Simulation summary

Ni4 Sn4 Y3 (space group Immm, orthorhombic) | MACE-MPA-0 (machine-learned potential) (remark: without LO-TO splitting) | highest phonon wavenumber at q = 0 (without LO–TO splitting) 202 1/cm
Al4 Co3 Cu1 (space group P2/m, monoclinic), +2.4% uniaxial deformation along [001] | DFT-r2SCAN | theoretical band-gap energy 0.0 eV
F6 In1 Tl1 (space group R-3, rhombohedral) | DFT-PBEsol | V/N 15 Å^3/atom
corundum-type In₂O₃, -3% uniaxial deformation along [1-100] | DFT-HSE06 | theoretical band-gap energy 2.7 eV [experiment: unstrained In2O3 (corundum (α), R-3c): optical gap = 3.7 eV]
Cu13 Pd2 (space group P-1, triclinic), +3% biaxial strain parallel to (001) | GFN1-xTB (tight binding) | V/N 14 Å^3/atom
VRhCoNi (space group Pmmm) | PBEsol+SOC | theoretical band-gap energy 0.0 eV
C2 Ge2 Nb1 Si3 (space group P-4m2, tetragonal) | DFT-PBEsol | V/N 14 Å^3/atom
K1 N2 V1 (space group Fd-3m, cubic) | DFT-r2SCAN | VRH Poisson's ratio 0.358 | polycrystalline longitudinal sound velocity 7.546 km/s | polycrystalline transverse sound velocity 3.551 km/s | Debye characteristic temperature from elastic data 459.7 K